First-principles data

At the r²SCAN level, YPtSn3 [Cmmm] shows a field gradient Vzz (Pt) of 6.37 ×10²¹ V/m² and a field gradient's asymmetry (Pt) of 0.99. At the G0W0@PBE level, KCu4AsS4 [P21] (using the r²SCAN-relaxed structure) shows a theoretical least direct gap of 2.22 eV. At the r2SCAN with HSE06 band edges level, W on Ta's site in TbTaO4 [C2/c] (in the growth that favours it most) (remark: further charges may be stable) shows a formation energy with Fermi level at valence band top (charge +1) of -3.59 eV, a formation energy with Fermi level at valence band top (charge 0) of 0.43 eV, a formation energy with Fermi level at valence band top (charge -1) of 5.14 eV and a formation energy with Fermi level at valence band top (charge -2) of 10.67 eV. According to r2SCAN with HSE06's shift, amorphous Sb23Se51S26 has a theoretical Tauc gap of 1.658 eV and a refractive index at 1550 nm of 2.712. At the GGA-PBEsol level, EuOs2P2 [I4/mmm] shows a states at Fermi level (carriers by spin, majority) of 0.35 per eV per atom and a transport electron phonon coupling (carriers by spin, majority) of 0.14. At the r²SCAN level, MnNiPtAl [I-4m2] shows a field gradient Vzz (Pt) of 4.79 ×10²¹ V/m² and a field gradient's asymmetry (Pt) of 0.00. At the r2SCAN + SOC level, Sc3Hf3FeAs2 [P-62m] shows an orbital moments (spins along c, Fe) of -0.001 μB, an orbital moments (spins along a, Sc) of -0.006 μB and an orbital moments (spins along a, Fe) of 0.030 μB. At the r²SCAN level, LuCo3 [R-3m] shows a plasma frequency of 3.19 eV, a rms Fermi velocity of 2.94 ×10⁵ m/s, a resistivity times mean free path of 17.3 ×10⁻¹⁶ Ω m², a lowest plasma frequency of 3.10 eV, a highest plasma frequency of 3.36 eV and a resistivity times mean free path along best axis of 17.2 ×10⁻¹⁶ Ω m². At the r2SCAN + SOC level, Sc2Mn3Ni [C2/m] shows a magnetic anisotropy constant of 0.33 MJ/m³ and a magnetic anisotropy energy of 0.066 meV per magnetic atom. According to r²SCAN, the 197Au Mössbauer spectrum of Ag7Au2Al2 [C2/m] has a quadrupole splitting (Au) of -1.91 mm/s, a field gradient Vzz (Au) of -17.3 ×10²¹ V/m² and a field gradient's asymmetry (Au) of 0.51. At the r2SCAN+rVV10 with HSE06 band edges level, the PZT 50/50 (110) [perovskite (100)]/tellurium (10-10) heterojunction (remark: this method missed its lab check) shows a conduction offset (film less substrate) of 1.43 eV. According to r2SCAN+U, EuCoF6 [P-1] has a nearest neighbours (Co–F) of 1.88 Å and a nearest neighbours (Eu–F) of 2.22 Å.